First-principles data

baddeleyite (zirconia), F_O-Si_Zr complex, charge +1, on the O site with 3 Zr at 2.05 to 2.16 Å, atom: O with 1 Si at 1.78 Å and 3 Zr at 2.23 to 2.78 Å, 1.8 Å from the defect; r²SCAN; ground-state q_Bader(O): -1.47 e; defect-induced change in the Bader charge on oxygen: -0.11 e
Ru(0001), with a quarter layer of O in hcp hollows (2×2), O atom (in C5O5W; bonded to C; one of 3 alike) of reacted W(CO)6 (split into C5O5W (on Ru) and CO (on Ru)), coverage 0.99 per nm²; r2SCAN on r2SCAN+rVV10 geometries (remark: other products may be lower); Bader atomic charge q(O) in the electronic ground state: -1.10 e; Bader charge of O with the core hole (hole charge included): -0.72 e; extra electrons in the adsorbate's Bader volumes with the core hole relative to the ground state (overestimate of charge transfer): 0.91; full span of initial-state O 1s XPS shifts within the set of like atoms (highest − lowest): 0.24 eV
a-SiO2 (4.1 OH/nm²), surface O atom (bonded to Si, and to Mo of the adsorbate; accepting 2 H bonds from O; 0.4 Å below the adsorbate-free surface's top heavy atom) beside reacted Mo(NMe2)4 (turned into C8H25MoN4 (with H from the slab, on O)), coverage 0.69 per nm²; r2SCAN on r2SCAN+rVV10 geometries (remark: one small patch, and a learned potential made the glass; the surface is metastable, as it has a lower form; other products may be lower); Bader atomic charge q(O) in the electronic ground state: -1.51 e; Bader charge of O with the core hole (hole charge included): -0.88 e
α-alumina, P_O, charge +1; r²SCAN; Bader effective charge of an individual O atom at a distance of 1.8 Å from the defect center: -1.57 e; Bader effective charge of an individual Al atom at a distance of 2.1 Å from the defect center: 2.46 e; q_Bader(Al) averaged over 2 atoms 2.2 Å from the defect center: 2.46 e; Bader effective charge of an individual Al atom at a distance of 2.3 Å from the defect center: 2.48 e; Bader effective charge of an individual O atom at a distance of 2.6 Å from the defect center: -1.66 e; q_Bader(O) averaged over 3 atoms 2.7 Å from the defect center: -1.66 e
monoclinic hafnium oxide, P_Hf, charge +1, atom: O with 1 P at 1.54 Å and 2 Hf at 2.59 to 2.71 Å, 1.5 Å from the defect; r²SCAN; ground-state q_Bader(O): -1.49 e; defect-induced change in the Bader charge on oxygen: -0.14 e
pristine RuAl(110), O atom (in C4O4W; bonded to C, and to Ru of the surface; O-C 1.22 Å, O-surface Ru 2.27 Å) of reacted W(CO)6 (split into C4O4W (on Al and Ru) and 2 × CO (on Ru)), coverage 1.00 per nm²; r2SCAN on r2SCAN+rVV10 geometries (remark: other products may be lower); Bader atomic charge q(O) in the electronic ground state: -1.16 e; Bader charge of O with the core hole (hole charge included): -0.76 e; extra electrons in the adsorbate's Bader volumes with the core hole relative to the ground state (overestimate of charge transfer): 0.86
(111)-oriented TiN with O on every N site of the next growth layer and H attached to one of every three such O atoms, surface O atom (bonded to 3 Ti; accepting an H bond from N; 0.1 Å below the adsorbate-free surface's top heavy atom) beside intact adsorbed NMe3, coverage 1.08 per nm²; r2SCAN on r2SCAN+rVV10 geometries (remark: an idealized termination; the hole is probably overscreened in this small cell); Bader charge of O with the core hole (hole charge included): -0.82 e
zinc oxide, Au_Zn, charge -1, atom: O with 3 Zn at 1.92 to 2.00 Å and 1 Au at 2.06 Å, 2.1 Å from the defect; r²SCAN; ground-state q_Bader(O): -1.15 e; defect-induced change in the Bader charge on oxygen: 0.12 e
bixbyite indium oxide [Ia-3], Al_In-H_i complex, charge +1, on the In site with 6 O at 2.18 Å; r²SCAN; Bader effective charge of an individual O atom at a distance of 1.1 Å from the defect center: -1.42 e; Bader effective charge of an individual O atom at a distance of 1.8 Å from the defect center: -1.38 e; Bader effective charge of an individual O atom at a distance of 2.1 Å from the defect center: -1.37 e; Bader effective charge of an individual O atom at a distance of 2.5 Å from the defect center: -1.38 e; Bader effective charge of an individual O atom at a distance of 2.6 Å from the defect center: -1.38 e; Bader effective charge of an individual In atom at a distance of 2.8 Å from the defect center: 1.92 e
bare Mo(110), O atom (in OH; bonded to H, and to 2 Mo of the surface) of reacted MeSO3H (split into CH3OS (on Mo), O (on Mo) and OH (on Mo)), coverage 0.89 per nm²; r2SCAN on r2SCAN+rVV10 geometries (remark: other products may be lower); Bader atomic charge q(O) in the electronic ground state: -1.26 e; Bader charge of O with the core hole (hole charge included): -0.85 e; extra electrons in the adsorbate's Bader volumes with the core hole relative to the ground state (overestimate of charge transfer): 0.50
clean Ir(111), O atom (in C4O4W; bonded to C; O-C 1.18 Å) of reacted W(CO)6 (split into C4O4W (on Ir) and 2 × CO (on Ir)), coverage 0.98 per nm²; r2SCAN on r2SCAN+rVV10 geometries (remark: other products may be lower); Bader atomic charge q(O) in the electronic ground state: -1.12 e; Bader charge of O with the core hole (hole charge included): -0.74 e; extra electrons in the adsorbate's Bader volumes with the core hole relative to the ground state (overestimate of charge transfer): 0.90
Si(100)-2×1 surface saturated with H–Si–Si–OH dimers, all oriented the same way within a row, surface O atom (bonded to Si, and to Si of the adsorbate; level with the adsorbate-free surface's top heavy atom) beside the adsorbed product of the step O-H* + SiMe3(NMe2) → O-SiMe3* + HNMe2, coverage 0.85 per nm²; r2SCAN on r2SCAN+rVV10 geometries (remark: the product may have lower forms); Bader atomic charge q(O) in the electronic ground state: -1.66 e; Bader charge of O with the core hole (hole charge included): -0.97 e
pristine NiAl(110), O atom (bonded to H and C, and to Al of the surface) of intact adsorbed CF3COOH, coverage 1.08 per nm²; r2SCAN on r2SCAN+rVV10 geometries; Bader atomic charge q(O) in the electronic ground state: -1.24 e; Bader charge of O with the core hole (hole charge included): -0.83 e; extra electrons in the adsorbate's Bader volumes with the core hole relative to the ground state (overestimate of charge transfer): 0.47
β-gallium oxide, Si_Ga-Vac_Ga complex, charge -2, on the Ga site with 4 O at 1.84 to 1.87 Å; r²SCAN; q_Bader(O) averaged over 2 atoms 1.7 Å from the defect center: -1.43 e; q_Bader(O) averaged over 2 atoms 1.8 Å from the defect center: -1.39 e; q_Bader(O) averaged over 2 atoms 1.9 Å from the defect center: -1.39 e; q_Bader(Ga) averaged over 4 atoms 2.8 Å from the defect center: 1.97 e; q_Bader(Ga) averaged over 3 atoms 3.3 Å from the defect center: 1.92 e; q_Bader(O) averaged over 2 atoms 3.8 Å from the defect center: -1.27 e